Task: estimate the PET-OMat-S (machine-learned potential) result for ZrRuZn₅ in No. 123.
Answer: formation energy -0.1 eV/atom

Task: estimate the SCAN result for BaIn₂Te₄ in No. 97 (remark: doubtful: it includes the strain energy of another functional's geometry).
Answer: formation energy -0.9 eV/atom

Q: What does DFT (PBEsol) give for K2NaUCl6 in Fm-3m?
A: The formation energy is -1.8 eV/atom.

Task: estimate the HSE06+D3(BJ) result for ZrPt₂Se₆ in No. 12 (remark: doubtful: it includes the strain energy of another functional's geometry).
Answer: formation energy -0.8 eV/atom

Task: estimate the SevenNet-0 (machine-learned potential) result for La2MnFe3As4 in P-4m2 (remark: not the ground state).
Answer: formation energy -0.6 eV/atom

Task: estimate the r2SCAN meta-GGA result for ScInTeS5 in P1 (remark: doubtful: it includes the strain energy of another functional's geometry).
Answer: formation energy -0.8 eV/atom

Q: What does DFT (PBEsol) give for InGaNAs in No. 8?
A: The formation energy is -0.1 eV/atom.

Q: What does WC give for LuAg₇O₁₂ in No. 204 (remark: doubtful: it includes the strain energy of another functional's geometry)?
A: The formation energy is -0.5 eV/atom.

Q: What does PBEsol+D3(BJ) give for AgCu2AsSe4 in I-42m (remark: doubtful: it includes the strain energy of another functional's geometry)?
A: The formation energy is 0.0 eV/atom.

Task: estimate the DFT-LDA result for CdCuZn₂Se₄ in No. 121.
Answer: formation energy -0.3 eV/atom

Q: What does PET-OMat-S (machine-learned potential) give for LiNbS₂ in No. 187?
A: The formation energy is -1.3 eV/atom.

Q: What does SevenNet-0 (machine-learned potential) give for MgGa₂O₄ (magnesium gallate) in No. 62?
A: The formation energy is -2.1 eV/atom.

Task: estimate the r2SCAN meta-GGA result for Sr₂TiPbO₆ in No. 148.
Answer: formation energy -2.7 eV/atom

Task: estimate the SCAN+rVV10 result for CsSrSb in No. 194.
Answer: formation energy -0.8 eV/atom

Q: What does mBEEF give for Cu₂PbS₂Te in No. 44 (remark: doubtful: it includes the strain energy of another functional's geometry)?
A: The formation energy is -0.2 eV/atom.

Q: What does PET-OMat-S (machine-learned potential) give for NiGe2 in C2/m?
A: The formation energy is -0.1 eV/atom.

Q: What does OFR2 give for Zr₁₂AlSi₅C₆ in No. 189 (remark: doubtful: it includes the strain energy of another functional's geometry)?
A: The formation energy is -0.8 eV/atom.

Q: What does rMS-RPBEl give for Hf₆CuTeSe in No. 174 (remark: doubtful: it includes the strain energy of another functional's geometry)?
A: The formation energy is -0.5 eV/atom.

Task: estimate the vdW-DF-cx result for SnSi₅C₂ in No. 25.
Answer: formation energy 0.5 eV/atom

Q: What does r2SCAN meta-GGA give for CdRhCl₆ in No. 148?
A: The formation energy is -0.8 eV/atom.

Task: estimate the HSE06 hybrid DFT result for Sn3Ge3Se5Te in P4mm.
Answer: formation energy -0.2 eV/atom

Task: estimate the GAM result for Ag₂CuTiSe₄ in No. 82 (remark: doubtful: it includes the strain energy of another functional's geometry).
Answer: formation energy -0.2 eV/atom

Task: estimate the RPA@r2SCAN result for KIrSe₂ in No. 164.
Answer: formation energy -0.7 eV/atom

Task: estimate the DFT (PBEsol) result for CaRhIn in No. 62.
Answer: formation energy -0.5 eV/atom

Task: estimate the r2SCAN+rVV10 result for WSn₂S₅Se in No. 156.
Answer: formation energy -0.5 eV/atom

Task: estimate the r2SCAN meta-GGA result for Sc₆MnAs₂ in No. 189.
Answer: formation energy -0.7 eV/atom

Task: estimate the r2SCAN meta-GGA result for IrNi3Cu4 in Cmm2.
Answer: formation energy 0.1 eV/atom

Q: What does MS-PBEl give for La₂Pd₄In₃Si in No. 115?
A: The formation energy is -0.7 eV/atom.

Task: estimate the SevenNet-0 (machine-learned potential) result for Cr₃Au in No. 65 (remark: not the ground state).
Answer: formation energy 0.1 eV/atom

Q: What does r2SCAN+SOC give for Zr₆GeP₂ in No. 189?
A: The formation energy is -1.0 eV/atom.

Task: estimate the rev-vdW-DF2 result for Cu₂CrSe₄ in No. 39.
Answer: formation energy -0.1 eV/atom

Task: estimate the r2SCAN meta-GGA result for Cu₂AlBS₄ in No. 1.
Answer: formation energy -0.6 eV/atom